When an Au_Co center (site 2 of 2) in RuCo3Si8 in Fmmm (substituted fraction x = 1/6) is calculated with DFT (r2SCAN), the density of states within about 0.4 eV of the Fermi energy is 0.314 states/eV per atom. When Ta2WVS8 in P3m1 is calculated with r2SCAN+D3(BJ), the density of states within about 0.4 eV of the Fermi energy is 0.309 states/eV per atom, the DOS spin polarization near EF is -25.95 % and the max. atomic spin moment ms is 1.006 Bohr magnetons. When a neutral V_Al center (site 1 of 6) in BaCa3Al8 in Cm (36-atom host supercell) is calculated with HISS, the density of states within about 0.4 eV of the Fermi energy is 0.402 states/eV per atom. We ran AM05 on orthorhombic PtSi in Pnma and found that its density of states within about 0.4 eV of the Fermi energy is 0.254 states/eV per atom. When RuPtNi3Al3 in Amm2 is calculated with DFT (r2SCAN), the density of states within about 0.4 eV of the Fermi energy is 0.578 states/eV per atom. When a neutral B_P center in LaCo2BP in I4mm (25-atom host supercell) is calculated with DFT (r2SCAN), the density of states within about 0.4 eV of the Fermi energy is 0.565 states/eV per atom. When Hf2Ti2CrN4 in Cm is calculated with DFT (r2SCAN), the density of states within about 0.4 eV of the Fermi energy is 0.404 states/eV per atom, the DOS spin polarization near EF is -8.35 % and the max. atomic spin moment ms is 2.098 Bohr magnetons. When Ag substituting for In (4-fold site) in MgLa2Zn4In3 in C222 (1 in 9) is calculated with optB88-vdW, the density of states within about 0.4 eV of the Fermi energy is 0.484 states/eV per atom. When a Cl_Se center (next to 1 Ir and 2 Sn) in IrSnSe4 in C2/m (substituted fraction x = 1/24) is calculated with HISS, the density of states within about 0.4 eV of the Fermi energy is 0.405 states/eV per atom. We ran rSCAN on Sr6AlInO2 in Fm-3m and found that its density of states within about 0.4 eV of the Fermi energy is 0.654 states/eV per atom. When Ti2RhGa3 in P63/mmc is calculated with BEEF-vdW, the density of states within about 0.4 eV of the Fermi energy is 0.619 states/eV per atom. When MgCu5 in P6/mmm is calculated with DFT (r2SCAN), the density of states within about 0.4 eV of the Fermi energy is 0.319 states/eV per atom. We ran DFT-PBEsol on a neutral Hf_Sc center (next to 12 Al and 4 Sc) in Sc3HfAl8 in Cm (36-atom host supercell) and found that its density of states within about 0.4 eV of the Fermi energy is 0.466 states/eV per atom. When YB2C2 in I4/mcm is calculated with DFT-PBEsol, the density of states within about 0.4 eV of the Fermi energy is 0.176 states/eV per atom. We ran r2SCAN+SOC on an In_Si center (9-fold site) in ScRh3Si7 in R-3c (substituted fraction x = 1/28) and found that its density of states within about 0.4 eV of the Fermi energy is 0.104 states/eV per atom. We ran DFT (r2SCAN) on a neutral O interstitial in PtCu8 in I4/mmm (27-atom cell) and found that its density of states within about 0.4 eV of the Fermi energy is 0.299 states/eV per atom. When a neutral V_Pd center (12-fold site) in CaYPd5Si2 in P4/mmm (36-atom host supercell) is calculated with hybrid DFT (HSE06), the density of states within about 0.4 eV of the Fermi energy is 0.377 states/eV per atom. When a neutral V_Au center in Ba2Au in I4/mcm (24-atom host supercell) is calculated with HISS, the density of states within about 0.4 eV of the Fermi energy is 0.841 states/eV per atom. We ran hybrid DFT (HSE06) on a neutral V_Ag center (site 1 of 5) in PtAg15 in P-6m2 (32-atom host supercell) and found that its density of states within about 0.4 eV of the Fermi energy is 0.247 states/eV per atom. When Ti5Ru6As in Immm is calculated with r2SCAN+D3(BJ), the density of states within about 0.4 eV of the Fermi energy is 0.488 states/eV per atom. We ran HSE03+SOC on a Sc_Ta center in Zr2TaMoC4 in P1 (substituted fraction x = 1/4) and found that its density of states within about 0.4 eV of the Fermi energy is 0.304 states/eV per atom. We ran r2SCAN-L on a Zr_Sc center (12-fold site) in Sc5Pd2Au in I4/mcm (substituted fraction x = 1/20) and found that its density of states within about 0.4 eV of the Fermi energy is 1.158 states/eV per atom. When a neutral Al_Y center in YRhAl5 in P4/mmm (56-atom host supercell) is calculated with HSE12, the density of states within about 0.4 eV of the Fermi energy is 0.225 states/eV per atom. When Sn3InGe11C3 in P1 (distant dopant pair) is calculated with HSE03, the density of states within about 0.4 eV of the Fermi energy is 0.106 states/eV per atom. We ran DFT-PBEsol on P substituting for Te (site 3 of 3) in Sc5SiTe5 in P-1 (1 in 15) and found that its density of states within about 0.4 eV of the Fermi energy is 0.257 states/eV per atom. When a neutral C_i center in FeRh2S4 in I41/amd (28-atom host supercell) is calculated with BLYP, the density of states within about 0.4 eV of the Fermi energy is 0.573 states/eV per atom. When an Au_Ni center (site 2 of 3) in Y2Ni4Ge3Si in P-4m2 (substituted fraction x = 1/16) is calculated with DFT-PBEsol, the density of states within about 0.4 eV of the Fermi energy is 0.508 states/eV per atom. We ran DFT (r2SCAN) on a neutral V_Co center in Sr2CoAuN in P4/mmm (30-atom host supercell) (remark: doubtful: the cells may be in different spin or electronic states, so their differences needn't come from the stated change) and found that its density of states within about 0.4 eV of the Fermi energy is 0.375 states/eV per atom. We ran hybrid DFT (HSE06) on TiPtNi3Al5 in P1 and found that its density of states within about 0.4 eV of the Fermi energy is 0.321 states/eV per atom. We ran r2SCAN+rVV10 on Sc2PtPd in P4/mmm and found that its density of states within about 0.4 eV of the Fermi energy is 0.597 states/eV per atom. When a neutral As_Ti center (5-fold site) in ScTi3As2 in I4mm (30-atom host supercell) is calculated with SCAN, the density of states within about 0.4 eV of the Fermi energy is 0.799 states/eV per atom. We ran mBEEF on a Pb_Ti center in 1T-TiSe2 (substituted fraction x = 1/9) and found that its density of states within about 0.4 eV of the Fermi energy is 0.278 states/eV per atom.